Simulation summary

r²SCAN molecular dynamics run on freestanding monolayer h-BN, one impact of a neutral 25 eV H atom, 0° incidence (along the surface normal), flight line 0.71 Å from B and 0.73 Å from N in the top plane, slab temperature 0 K, depth = distance below the highest host atom, negative if above (remark: one trajectory, not a mean) finished: nearest-neighbor distance dNN of the projectile at 0.1 fs = 2.85 Å, nearest-neighbor distance dNN of the projectile at 1 fs = 2.25 Å, nearest-neighbor distance dNN of the projectile at 2 fs = 1.66 Å, nearest-neighbor distance dNN of the projectile at 2.9 fs = 1.12 Å, nearest-neighbor distance dNN of the projectile at 3.8 fs = 0.79 Å, nearest-neighbor distance dNN of the projectile at 3.9 fs = 0.77 Å
r²SCAN ΔSCF on HSE06 geometries run on SiO2 on 3C-SiC(001), O atom (bonded to 2 Si at 1.61 Å with an angle of 139°; 5.4 Å into the amorphous SiO2 from the interface) in a stack (remark: atoms' shifts narrowly missed their lab check; one small model of the interface) finished: ΔBE(O 1s) vs. the amorphous SiO₂ interior mean = -0.15 eV
DFT-r2SCAN run on Cu (Fm3̄m), periodically ordered alloy containing 1 In_Cu per 16 Cu lattice sites, Cu₁₅In, no net charge, symmetry Im-3m, stretched along [110], other stresses zero finished: lateral strain in the [001] direction at 1% elongation = -0.9 %, lateral strain in the [001] direction at 2.5% elongation = -2.3 %, lateral strain in the [001] direction at 5% elongation = -4.7 %, lateral strain in the [001] direction at 6.2% elongation = -6.2 %, lateral strain in the [001] direction at 7.5% elongation = -7.7 %, lateral strain in the [001] direction at 10% elongation = -11.5 %
DFT-r2SCAN run on amorphous GaZnO_x (Ga/Zn = 1/1), O atom (bonded to 2 Ga and 1 Zn; 3.16 Å from the defect) at an O vacancy with one H 2.2 Å away (charge -1; as H on metal; the missing O was bonded to 1 Ga and 3 Zn; the metals nearest to the vacant site are Zn at 1.5 Å, Zn at 1.9 Å, Zn at 2.1 Å, Ga at 2.3 Å and Ga at 3.4 Å) (remark: not checked against measurements; a learned potential made the glass; the structure isn't a minimum in HSE06; metals trap two of the electrons; without the cell's charged background, about 0.2 eV higher per unit of positive charge; with the core hole its sign may differ) finished: initial-state oxygen 1s core-electron binding energy minus its mean value in the film without defects = -0.06 eV, change in the atom's initial-state O 1s binding energy on introducing the defect = -0.23 eV
r²SCAN on HSE06 geometries run on alpha-quartz SiO₂ (P3₂21), Ga-Ga pair (GaSi–GaSi), charge -1, spin 1/2, about C1 symmetry, nucleus: Si with 4 O at 1.59 to 1.62 Å, 3.99 Å from the atom with the most spin finished: atomic spin population (Voronoi partitioning) = 0.000 electrons
HSE06 on r²SCAN geometries run on non-crystalline In–Ga–Zn oxide with [In]:[Ga]:[Zn] = 2:1:2, O atom (bonded to 2 In and 2 Zn at 1.89 to 2.15 Å), non-defective cell, melt-quench realization 6 (remark: such values missed their lab check; a learned potential made the glass) finished: ¹⁷O quadrupole coupling constant (C_Q) = 2.42 MHz
HSE06-D3(BJ)//r²SCAN+rVV10 with a ωB97M-V cluster correction run on Cl-terminated Si(100)-(2×1), one Cl per dimer atom, etch step (*Ge)2(*SiCl)SiCl + Cl(g) → (*Ge)(*SiCl)SiCl2 + *Ge• (Cl• breaking the Si-Ge back bond, from the Si side; Ge in place of two of the site's Si neighbours), 1.18 nm^2 surface supercell (remark: r2SCAN+rVV10 missed its lab check on barriers; semilocal DFT tends to lower or remove radicals' barriers; the saddle covers only part of the step; the saddle may be that of another motion) finished: activation energy Ea, referenced to the adsorbed state = 0.06 eV, largest cumulative energy rise between any state and a later one on the reaction pathway = 0.06 eV
DFT-PBEsol run on Ag substituting for Al at the Σ3 (111)[11̄0] symmetric tilt grain boundary in RhAl with the CsCl structure, one solute per 0.61 nm² of boundary area (remark: not checked against measurements) finished: solute segregation energy to the energetically preferred site from a substitutional site in bulk RhAl (negative if bound) = -0.44 eV
LAK on r²SCAN geometries run on amorphous InGaZnO₄, Ga atom (bonded to 6 O; 3.90 Å from the defect) at an O vacancy with one H 2.6 Å away (charge -1; as H on metal; the missing O was bonded to 1 In, 1 Ga and 1 Zn; the metals nearest to the vacant site are In at 1.5 Å, Ga at 1.6 Å, Ga at 2.6 Å, Ga at 3.5 Å and Ga at 3.6 Å) (remark: such values missed their lab check; a learned potential made the glass; the structure isn't a minimum in HSE06; metals trap two of the electrons, and in HSE06 such forms are almost never as stable as charge +1) finished: NQCC C_Q for Ga-71 = 12.0 MHz
rev-vdW-DF2 run on the reaction AlH3(N(CH3)3)* → AlH3* + N(CH3)3* on Al/Sc-terminated Al3Sc(111) precovered with 3.0 (Cp) per nm², 2.03 nm² cell (remark: this method missed its lab check on clean surfaces' barriers; may include a further rebuilding of the surface; no saddle was found on the path) finished: energy of the highest point on the proposed path relative to the gas-phase reactant = -0.66 eV
r²SCAN+rVV10 run on ZrO₂ (polar orthorhombic Pca2₁) doped with Tm on 6.25% of the cation sublattice and charge-balanced by vacancies on 1.56% of O sites, zero stress, one Zr₃₀Tm₂O₆₃ SQS supercell, coherent switching path through the t-phase (remark: not checked against measurements) finished: polarisation switching barrier = 30.0 meV per formula unit, E_reversed − E_initial (dopants fixed in place) = 11.1 meV per formula unit, half the switched polarization along c = 48.5 μC cm⁻²
ωB97X-D3(BJ) run on reactant complex of the gas-phase addition MoO2(acac)2 + BH3 → MoH(O)(BH2O)(acac)2, singlet; acac: acetylacetonate finished: length of the B–H bond that is cleaved in the reaction = 1.22 Å, boron-hydrogen bond order from Mayer analysis for the bond that the reaction breaks = 0.96, Mo–H distance (bond formed in the reaction) = 3.48 Å, molybdenum-hydrogen bond order from Mayer analysis for the bond that the reaction forms = 0.00, B–O distance (bond formed in the reaction) = 1.58 Å, boron-oxygen bond order from Mayer analysis for the bond that the reaction forms = 0.56
HISS run on an N dangling bond (backed by three Si) near the interface of Si3N4 on Si(111), 5.2 Å into the amorphous Si3N4 from interface 1, total charge 0, reaction: N-H + H′2 → N-H′ + HH′ (remark: one path at one site in one model; more than one step, with one saddle converged; not checked against measurements) finished: forward reaction barrier = 1.74 eV, ETS − EFS = 1.74 eV
r²SCAN+rVV10 run on bare r-TiO₂(110) (r = rutile), etch step NF3(g) → 2 F (each on 1 Ti) + NF (on 1 O), with the surface's Ti-O parted (NF3 breaking its N-F bond), 1.15 nm^2 surface supercell (remark: not checked against measurements; sensitive to the slab's thickness) finished: adsorption energy before reaction (negative if bound) = -0.50 eV, reaction energy from the separated reactants to the product = -3.83 eV
transition-state theory on r²SCAN+rVV10 with RPBE's prefactor run on isolated tantalum adatom on the (111) surface of nickel subjected to 1.5% tensile biaxial strain (remark: not checked against measurements) finished: hopping rate per path in the easiest direction at 25 °C = 5.2e+09 s⁻¹, hopping rate per path in the easiest direction at 100 °C = 1.8e+10 s⁻¹, hopping rate per path in the easiest direction at 250 °C = 7.3e+10 s⁻¹
rev-vdW-DF2 run on the reaction AlH3(N(CH3)3)* → AlH3* + N(CH3)3* on Al-terminated θ-CuAl2(001) precovered with 1.1 iPr-amd per nm², 1.83 nm² cell, iPr-amd: N,N'-diisopropylacetamidinate finished: breaking Al-N bond distance at the TS = 2.83 Å, absolute value of the transition-state imaginary frequency, frozen slab = 42 cm^-1, net Bader charge of the adsorbate at the transition state = -0.45 e, ZPE difference between transition state and initial state = -0.07 eV
rev-vdW-DF2 run on Co/Si-terminated CoSi₂(110) with adsorbed CHCHNH₂ finished: nitrogen–hydrogen bond length in the adsorbate = 1.03 Å
HSE06 on r²SCAN geometries run on non-crystalline In–Ga–Zn oxide with [In]:[Ga]:[Zn] = 1:4:1, O atom (bonded to 3 Ga at 1.85 to 1.97 Å), non-defective cell, melt-quench realization 7 (remark: such values missed their lab check; a learned potential made the glass) finished: ¹⁷O quadrupole coupling constant (C_Q) = 6.36 MHz
HSE06 on r²SCAN geometries run on amorphous InZnO_x (In/Zn = 2/1), O atom (bonded to 3 In and 2 Zn at 2.11 to 2.39 Å), non-defective cell, melt-quench realization 4 (remark: such values missed their lab check; a learned potential made the glass) finished: ¹⁷O quadrupole coupling constant (C_Q) = 1.89 MHz
LAK on r²SCAN geometries run on amorphous Ga-Zn oxide (Ga:Zn = 1:2), O atom (bonded to 2 Ga and 1 Zn; 3.00 Å from the defect) at an O vacancy with one H 2.6 Å away (charge -1; as H on metal; the missing O was bonded to 4 Zn; the metals nearest to the vacant site are Zn at 1.5 Å, Zn at 1.6 Å, Zn at 1.8 Å, Zn at 2.1 Å and Zn at 3.5 Å) (remark: such values missed their lab check; a learned potential made the glass; metals trap two of the electrons, and in HSE06 such forms are almost never as stable as charge +1) finished: ¹⁷O quadrupole coupling constant (C_Q) = 4.73 MHz
r²SCAN-D4/SMD//B3LYP-D4 run on rupture of the Mo–O linkage of MoO₂(OH)-OMoO₂OH (a molecular model of MoO₃) in water on attack by HO₂⁻ (whose O–O linkage stays intact), microsolvated by 3 extra waters, 1 mol/L etchant, metal binds the entering ligand first (remark: this method missed its lab check; the metal has fewer neighbors than in many solids, so may react far more easily than its film; the metal may hold too few waters; ωB97M-V's barriers on metals are below measured ones; forms with a further bridge, which can be much lower, were left out) finished: Gibbs energy of activation at 25 °C taken as the largest increase from the reactants or any preceding minimum = 62.7 kJ/mol, log10(k_Eyring/s⁻¹) per bond at 25 °C with 1 mol/L etchant = 1.8
DFT-PBEsol run on diffusion of the Si self-interstitial along the coincidence interface of Si-terminated NiSi2(111) with N-terminated TiN(111), 7:12 supercell match, relative rotation 10.9°, with the strain (-2.8% and -2.8%) applied to TiN (remark: the same calculation in r2SCAN missed its lab check; an idealized interface) finished: [1̄01] migration barrier = 1.32 eV, [12̄1] migration barrier = 1.32 eV
PBE0-D3(BJ)//ωB97X-D3(BJ) run on the gas-phase protolysis TaH3I2 + H2 → TaH4I + HI (remark: the same calculation in ωB97M-V missed its lab check on transition metals' reaction enthalpies) finished: ΔHr(T = 298 K) = 182.2 kJ/mol
HSE06-D3(BJ)//r²SCAN+rVV10 run on fluorinated rutile SnO2(110), with 9.3 F per nm², reaction Sn(CH3)2* + F* + CH4(g) → Sn(CH3)3* + HF(g) at a top Sn atom (originally bonded to 5 O and 1 F), 1.29 nm² cell (remark: not checked against measurements; a state may be metastable; sensitive to the slab's thickness) finished: reaction energy of ligand uptake = 1.25 eV